DFT results

Crystal, Symmetry, Functional, max. thickness-shear k² [%], Largest effective transverse piezoelectric coefficient of a clamped film [C m⁻²], Highest figure of merit for piezoelectric energy harvesting [GPa]
AlIrMgTi, "F-43m, cubic", DFT (r2SCAN), 0.2, 0.26, 0.21
GaO6SbZn2, "R3, rhombohedral", DFT (r2SCAN), 0.9, 0.46, 1.2
ScTaSi2O8, I-4m2, DFT (r2SCAN), 1.7, 0.58, 2.9
CuAlBr4 (copper(I) tetrabromoaluminate), "P-42c, tetragonal", r²SCAN+rVV10 and r²SCAN, 1.7, 0.10, 0.22
AsO3Y, "R3m, rhombohedral", DFT (r2SCAN), 9.8, 0.52, 4.1
CdSSe4Zn4, "Imm2, orthorhombic", DFT (r2SCAN), 0.2, 0.08, 0.1
Be2GeO7Y2, "P-421m, tetragonal", DFT (r2SCAN), 0.6, 0.27, 0.65
OSe3Te, "P1, triclinic", r²SCAN+rVV10 and r²SCAN, 38.3, 0.99, 5.1
InIrMgZr, "F-43m, cubic", DFT (r2SCAN), 1.6, 0.70, 1.6
Mg4B6O12Se, I-43m, DFT (r2SCAN), 3.5, 0.52, 3.6
CuF6MgRh, "P42nm, tetragonal", DFT (r2SCAN), 5.6, 0.74, 4.2
O6SrTeZr, "P312, trigonal", DFT (r2SCAN), 0.8, 0.32, 0.97
CuBC4N4 (copper(I) tetracyanoborate), "P-43m, cubic", DFT (r2SCAN), 3.5, 0.15, 0.8
PtSi3As2, P1, DFT (r2SCAN), 0.5, 0.26, 0.36
AlPS4 (aluminum thiophosphate), "I-4, tetragonal", DFT (r2SCAN), 1.1, 0.24, 0.85
GaAlP2, P-4m2, DFT (r2SCAN), 0.1, 0.07, 0.1